Computed values

a-InGaZnO₄, O atom (bonded to 1 In, 1 Ga and 2 Zn; to 1 Ga and 2 Zn without the defect; 3.81 Å from the defect) at interstitial H (charge -1; as a hydroxyl; nearest metals Zn at 2.2 Å, Ga at 2.4 Å, Ga at 2.6 Å, In at 2.7 Å and Ga at 3.1 Å) by HSE06 on r2SCAN geometries (remark: such values missed their lab check; a learned potential made the glass; the structure isn't a minimum in HSE06; metals trap two of the electrons, and in HSE06 such forms are almost never as stable as charge +1; includes a lasting rearrangement of the glass) => ¹⁷O quadrupole coupling constant (C_Q) -4.56 MHz